DFT results

formula & functional & result \\
\hline
MoS$_2$ (0001) (R3m)/La$_2$Si$_2$O$_7$ (011) (P2$_1$/c) heterojunction & r²SCAN+rVV10 with HSE06 band edges & valence band offset (MoS$_2$ relative to La$_2$Si$_2$O$_7$) 0.27 eV; conduction band offset (MoS$_2$ relative to La$_2$Si$_2$O$_7$) -5.26 eV \\
P-3m1 HfS2(0001) on R-3m SnSb2Te4(0001) & r²SCAN+rVV10 with HSE06 band edges & valence band offset (HfS$_2$ relative to SnSb$_2$Te$_4$) -1.91 eV; conduction band offset (HfS$_2$ relative to SnSb$_2$Te$_4$) -0.29 eV \\